DFT results

Ta3Pb (Cmcm) by PET-OMat-S (machine-learned potential) => E<sub>f</sub> 0.28 eV per atom
Rb<sub>2</sub>BaThTe<sub>4</sub> (P2/m) by r²SCAN => hole effective mass (harmonic mean over directions) 0.616 m_0
TiNbCu<sub>2</sub> (P4/mmm) by r²SCAN => mass density 7.750 g/cm3, mean nearest-neighbour (NN) spacing 2.712 angstrom, length of lattice vector a 3.835 angstrom, cell length c 3.901 angstrom, mean bond length between the Cu site and its 12 nearest neighbours 2.728 angstrom
KInRuH6 (P312) by r²SCAN (remark: without LO-TO splitting) => highest Γ-point phonon frequency 1956 cm⁻¹